Within r2SCAN+rVV10, Cs3VF6 (I4/m) is found to have a magnetic moment of 0.2 μB/atom.

K2MgSiSe4 (I-42m) was studied in G₀W₀@r2SCAN, before the exciton, where its calculated band gap by G0W0, before the exciton equals 4.52 eV.

Within HSE06 hybrid DFT, La2CoCrO6 (P21/c) is found to have a calculated band gap of 3.0 eV.

ScMn2Ge (Fm-3m) was studied in a learned potential, on a structure that the potential relaxed and DFT didn't, where its volume by a learned potential, on a structure that it relaxed and DFT didn't equals 14.15 Å³ per atom, its formation energy by a learned potential, on a structure that it relaxed and DFT didn't equals -0.126 eV per atom and its energy above rivals by a learned potential, on a structure that it relaxed and DFT didn't equals 340 meV per atom.

Within r2SCAN meta-GGA, Pd2CdAs (Cmcm) is found to have a shear modulus of 23 GPa and a Young's modulus of 65 GPa.

Within r2SCAN meta-GGA, SrMgTiO4 (P4mm) is found to have a density of 4.34 g/cm³, an energy above competing phases of 103 meV/atom and a cohesive energy of 6.01 eV/atom.

ScNbIn2 (P4/mmm) was studied in r2SCAN meta-GGA, where its density equals 7.44 g/cm³, its energy above competing phases equals 111 meV/atom, its cohesive energy equals 4.05 eV/atom and its states at Fermi level equals 0.63 per eV per atom.

Within r2SCAN meta-GGA, GdPt2Sn (P6_3/mmc) is found to have a shear modulus of 51 GPa and a Young's modulus of 137 GPa.